First-principles data

CsLi2F3 (I4/mmm) | DFT (r2SCAN) | atomic volume 13.4 Å^3/atom